Calculated properties

## Ca3S2Se (No. 164)
DFT-r2SCAN results
formation energy per atom: -2.41 eV per atom

## CaLaAgCu (F-43m)
vdW-DF-C09 results
formation energy per atom: -0.15 eV per atom

## CaCP2 (R-3m)
DFT-r2SCAN results
formation energy per atom: -0.15 eV per atom

## Na2NiPd2Se4 (No. 69)
DFT-r2SCAN results
formation energy per atom: -0.65 eV per atom

## Rh3CuAl4 (P4/mmm)
DFT-PBEsol results
formation energy per atom: -0.88 eV per atom

## Hf2TiS2Se4 (No. 156)
rev-vdW-DF2 results
remark: doubtful: it includes the strain energy of another functional's geometry
formation energy per atom: -1.41 eV per atom

## Ba5Sb3P (No. 36)
DFT-r2SCAN results
formation energy per atom: -1.26 eV per atom

## Mg3HfTi2N6 (No. 12)
DFT-r2SCAN results
formation energy per atom: -1.58 eV per atom

## Cu2ZnAsS4 (No. 121)
DFT-r2SCAN results
formation energy per atom: -0.38 eV per atom

## LaPdGeN (No. 129)
DFT-r2SCAN results
formation energy per atom: -1.03 eV per atom

## Cd2HgSnS4 (No. 25)
WC results
formation energy per atom: -0.43 eV per atom

## Ag2HgSiTe4 (No. 121)
vdW-DF-cx results
formation energy per atom: 0.04 eV per atom

## MgLuPt2Al2 (P-3m1)
DFT-PBEsol results
formation energy per atom: -0.94 eV per atom

## ordered Cs0.75Rb1.25Te (No. 6)
WC results
remark: doubtful: it includes the strain energy of another functional's geometry
formation energy per atom: -0.99 eV per atom

## KGaPo2 (No. 140)
DFT-r2SCAN results
formation energy per atom: -0.66 eV per atom

## ilmenite-type calcium metaplumbate
DFT-HSE06 results
formation energy per atom: -1.75 eV per atom

## ZnPtSn (No. 216)
WC results
formation energy per atom: -0.35 eV per atom

## CrAlS3 (Cmc21)
DFT-r2SCAN results
remark: doubtful: it includes the strain energy of another functional's geometry
formation energy per atom: -1.17 eV per atom

## FeZnSn2O6 (No. 146)
DFT-PBEsol results
formation energy per atom: -1.44 eV per atom

## Sn2GeSi (P3m1)
PET-OMat-S (machine-learned potential) results
formation energy per atom: 0.12 eV per atom

## SrLa2HfO6 (R-3)
DFT (LDA) results
remark: doubtful: it includes the strain energy of another functional's geometry
formation energy per atom: -3.69 eV per atom

## ScZrZn4Ga2 (No. 187)
MACE-MPA-0 (machine-learned potential) results
formation energy per atom: -0.26 eV per atom

## Lu2ScCo3C6 (No. 5)
MACE-MPA-0 (machine-learned potential) results
formation energy per atom: -0.41 eV per atom

## NaGaO2 (R-3m)
MACE-MPA-0 (machine-learned potential) results
formation energy per atom: -1.67 eV per atom